r2SCAN+rVV10 gives the 180° domain wall on (10-10) in wurtzite Al0.833Zn0.083Hf0.083N (the zigzag inversion boundary IDB*, one random arrangement of 216 sites) a mean Al bond length inside a domain of 1.897 Å, a mean Zn bond length inside a domain of 2.038 Å, a mean Hf bond length inside a domain of 2.032 Å, an Al mean bond length (domain wall) of 1.892 Å, a Zn mean bond length (domain wall) of 2.023 Å and a Hf mean bond length (domain wall) of 2.057 Å. r2SCAN+rVV10 predicts that the (101̄0) 180° domain wall in wurtzite AlP (the zigzag inversion boundary IDB*, at +3% biaxial strain across the polar axis) has a mean Al bond length inside a domain of 2.406 Å, an Al mean bond length (domain wall) of 2.402 Å and an average Al bond length at the saddle point of domain-wall motion of 2.388 Å. r2SCAN+rVV10 predicts that the 180° domain wall on (21-30) in wurtzite AlN (an IDB* with a kink every 2½ cells, whose step moves those kinks, at -3% biaxial strain across the polar axis) has a mean Al bond length inside a domain of 1.861 Å, an Al mean bond length (domain wall) of 1.851 Å and an average Al bond length at the saddle point of domain-wall motion of 1.847 Å.